G0W0 with spin-orbit coupling run on ordered Sn0.125Ge0.875Te (R3m, rhombohedral) finished: computed electronic band gap = 0.57 eV
HSE06 run on Mg9Sb2Te6 (P-3m1, trigonal) finished: computed electronic band gap = 0.88 eV
HSE06 run on NaCoTiO4 (P-1, triclinic) finished: computed electronic band gap = 3.97 eV
HSE06 run on Rb3SrIO6 (R-3c, rhombohedral) finished: computed electronic band gap = 3.71 eV
PBEsol run on Ba3Ga3Ti2NbO14 (P321, trigonal) finished: computed electronic band gap = 3.65 eV
HSE06 run on BiZr31O64 (I-4m2, tetragonal) finished: computed electronic band gap = 1.93 eV
HSE06 run on Ce2Ho3Pa3O16 (Im-3m, cubic) (remark: 4f levels left out) finished: computed electronic band gap = 3.62 eV
HSE06 run on InSn2Te2I (Cmcm, orthorhombic) finished: computed electronic band gap = 0.15 eV